First-principles data

With HSEsol, we obtain for CdF₆MgRb₂ [Fm3̄m, No. 225] a calculated smallest direct gap of 7.184 eV.

With r2SCAN-L, we obtain for CdPb₂Se₂Te [P3̄m1, No. 164] a calculated smallest direct gap of 1.113 eV.

With PBEsol0, we obtain for In2GaN3 [P-3m1] (-0.75% uniaxial strain along [0001]) a calculated smallest direct gap of 2.406 eV.

Calculations on AlIn₃NP₃ [Cm, No. 8] (sheared by +1.2% between the [100] and [010] axes) with PBE0 yield a calculated smallest direct gap of 1.105 eV, an energy relative to the unstrained cell of 0.320 meV/atom and a shear stress of 0.404 GPa.

Calculations on stannite CdCu₂GeTe₄ (lattice fixed to that of Cu₂ZnGeTe₄) with HSE06 yield a calculated smallest direct gap of 0.871 eV.

With PBEsol, we obtain for CaZrN2 [R-3m] (at 3 GPa) a calculated smallest direct gap of 0.938 eV.

Calculations on FNSiSnSr₆ [F4̄3m, No. 216] with r2SCAN0 yield a calculated smallest direct gap of 1.141 eV.

Calculations on Al₆AsP₅ [C222, No. 21] (under uniaxial strain of +2.4% in the [010] direction) with HSE06 yield a calculated smallest direct gap of 2.140 eV.